Computed values

PBEsol predicts that neutral antisite Al on the La sublattice in ordered LaPd2In0.5Al1.5 in C222, no. 21 (30 atoms/cell) has an electronic DOS in a window of about ±0.4 eV centered on the Fermi energy of 0.610 states/eV per atom.

PBEsol gives a neutral missing Te atom in PbTe2 in Pa-3, no. 205 (supercell size: 24 atoms, chemical potential limit: Pb-rich) a defect formation energy of 0.59 eV.

PET-MAD-S 1.6 (machine-learned potential) predicts that ordered SrCuSi1.75Ge0.25 in Cm, no. 8 has a bulk modulus K of 70 GPa.

r2SCAN+rVV10+SOC gives Hf2RuRh in Fm-3m an electronic DOS in a window of about ±0.2 eV centered on the Fermi energy of 0.739 states/eV per atom and a mean carrier speed at the Fermi energy of 4.201 10⁵ m/s.

HSE06 gives Pd4ScLa2Sb3 in P-4m2, no. 115 a bulk modulus K of 93 GPa.

r2SCAN gives Nb incorporated on the Si sublattice in orthorhombic Ba2SiO4 in Pnma, no. 62 (on 1 of 4 sublattice sites) a calculated largest spacing between adjacent energy levels near the Fermi level of 3.028 eV and a calculated energy gap between occupied and unoccupied states of 1.113 eV.

HSEsol+SOC predicts that the In2Ir2La(100) surface in I4/mmm, no. 139 (4.3 Å thick film) has a calculated bandgap energy of 0.00 eV.

DD-r2SCANH predicts that As incorporated on the Nb sublattice in NbInO4 in P2/c, no. 13 (on 1 of 4 sublattice sites) has a calculated largest spacing between adjacent energy levels near the Fermi level of 5.207 eV and a calculated energy gap between occupied and unoccupied states of 5.207 eV.

PBEsol predicts that Zr incorporated on the Ca sublattice (next to 8 In, 3 Pt and 2 Sn) in SnIn3Pt2Ca2 in Cm, no. 8 (on 1 of 8 sublattice sites) has an electronic DOS in a window of about ±0.4 eV centered on the Fermi energy of 0.376 states/eV per atom.

mBEEF predicts that Zr incorporated on the Ca sublattice in Ag2Ca in Imma, no. 74 (on 1 of 8 sublattice sites) (remark: doubtful: it includes the strain energy of another functional's geometry) has a substitutional energy of 1.84 eV.

r2SCAN predicts that Ni incorporated on the Hg sublattice in metacinnabar (HgS) (on 1 of 16 sublattice sites) (remark: doubtful: the run may have ended in a false, metastable or unconverged electronic or spin state) has a substitutional energy of 0.19 eV.

HSE12s gives the (100) surface of Ta5Co in C2/m (4.8 Å film) a spin polarization P close to the Fermi level of 13.36 % and a largest atomic spin magnetic moment of 2.021 μB.